Formula	Space group	System	Theory	Remark	Result
the reactant complex of the gas-phase abstraction Nb(CH3O)5 + CH3 → Nb(CH3O)4(HCHO) + CH4	-	doublet	ωB97X-D3(BJ)	-	entropy relative to the separated reactants at 298 K and 1 bar -112.6 J/(mol K); Hirshfeld fragment charge (first reactant) -0.02 e; net unpaired spin population on the atoms from the first reactant 0.04
bilayer of WSiGeN4 (N-Si-N-W-N-Ge-N from the bottom) on MoSi2N4 in AbBcBbA BaAcAaB stacking	-	site letters run upward, cations lowercase and anions uppercase, layers constrained to equal in-plane lattice constants	r²SCAN+rVV10	not checked against measurements	d_int (distance between the layers' facing atomic planes) 2.883 Å; potential step (top vacuum minus bottom vacuum) -556.7 mV; interlayer shear mode (SM) frequency for rigid layers 23.4 cm^-1; rigid-layer breathing mode frequency 32.5 cm^-1; sheet density of electrons donated by the lower layer to the upper layer -0.02 ×10¹² cm⁻²
diamond cubic Si	Fd-3m	Pt on Si's site next to interstitial Li, in its lowest form at each charge	HSE06	the spin is unsure	donor level (+1/0) above E_v 0.51 eV; pressure coefficient of the energy separation from the VBM up to the (+1/0) level 3 meV/GPa; pressure coefficient of the depth of the (+1/0) charge transition level below the conduction band edge -21 meV/GPa
crystalline BP (F-43m) containing 6.25 Ge_B impurities per hundred B sites (2.7×10²¹ cm⁻³)	-	neutral dopants in a periodic supercell, undoped r2SCAN lattice parameters	r²SCAN	not checked against measurements	⟨Δa/a⟩ expected on full cell relaxation 1.218 %; ratio of linear lattice strain to dopant concentration, ε/N 4.55 Å3; computed lattice-strain component of ΔE_g upon doping 0.050 eV
cubic La2O3	Ia-3	S on O's site	HSE06	r2SCAN misplaces the host's 4f levels; an unsure finite-size correction; the host's gap may be too narrow	transition level (+6/+2) above E_v 1.37 eV; transition level (+6/+2) below E_c 3.57 eV
4H-SiC	-	pair made of a Sc atom occupying a Si lattice site and a vanadium atom occupying a Si lattice site, 4H polytype, charge -1, spin 1/2, on the quasi-cubic site of Si and the quasi-cubic site of Si, about C1 symmetry, nucleus: Si with 4 C at 1.87 to 1.90 Å, 3.05 Å from the atom with the most spin, mean of 2 alike	HSE06	the isotropic part lacks core polarization	²⁹Si Fermi contact term -28.9 MHz; A_dip(²⁹Si) (A∥ = A_iso + 2A_dip) -1.56 MHz
substitutional Nb on an Hf site near the amorphous HfO2/amorphous SiO2 interface	-	at a depth of 0.2 Å in amorphous HfO2 from interface 2, 7-fold coordinated by O	r²SCAN	one site in one model; the glass itself may hold the carrier; includes a wider rearrangement of the stack; not converged with the cell's size; the same calculation in HSE06 missed its lab check	thermodynamic transition level ε(-1/-3) relative to the valence band maximum of amorphous HfO2 3.57 eV
bond scission of adsorbed CH3N(CH)CH2 that gives CH3N(CH)CH* and H* on platinum (111)	-	-	harmonic transition-state theory on RPBE//rev-vdW-DF2	-	log10 k_f(200 °C) in s⁻¹ 5.0; log10 k_f(300 °C) in s⁻¹ 6.4; log10 k_f(400 °C) in s⁻¹ 7.4; common logarithm of the rate constant of the back reaction in s⁻¹ per site, at 300 °C and unit coverages 6.9
monoclinic HfO2	P2_1/c	Hg atom occupying a Hf lattice site, charge -3, spin 1/2, about C1 symmetry, nucleus: Hg with 6 O at 2.28 to 2.59 Å, part of the defect and with the most spin	HSE06	this charge is never the stable one; the isotropic part lacks core polarization	smallest-magnitude principal value of the ¹⁹⁹Hg hyperfine tensor 31815 MHz; intermediate-magnitude principal value of the ¹⁹⁹Hg hyperfine tensor 31821 MHz; ¹⁹⁹Hg principal hyperfine constant A_3 (largest in magnitude) 31858 MHz
Zn at the coincidence interface of Ir(111) with Ta-terminated WC-type TaN(0001)	-	one solute atom per 1.02 nm², matched at 16:13 surface cells, rotated by 13.9°, TaN strained by 2.7% and 2.7%	r²SCAN	not checked against measurements; an idealized interface, with no sites tried inside the TaN	E_seg,min (from a bulk Ir substitutional site, negative if bound) -0.26 eV
Ga dangling bond (backed by two As and one O) with Si in place of the Ga near the interface of Al2O3 on Ga-terminated GaAs(001)	-	0.7 Å inside GaAs from interface 1, the cation-terminated top GaAs (001) surface capped by Al2O3	HISS	one site in one model; the defect moves or rebonds away from this site; the same calculation in HSE06 missed its lab check	ε(+2/+1) − E_VBM, GaAs 0.43 eV
vitreous WO3	-	one He atom, at the bottleneck in one periodic cell, closest contact 3.64 Å between He of the gas and O of the glass, opening centred 3.65 Å from the nearest atom of the undisturbed structure	PBE0-D3(BJ) on r²SCAN+rVV10 geometries	not checked against measurements; a learned potential made the glass; its cells are open ones, with large voids; the top is approximate, as no saddle converged	overall permeation barrier along the optimal minimum-energy path (MEP) through the glass, referenced to the isolated gas species -0.02 eV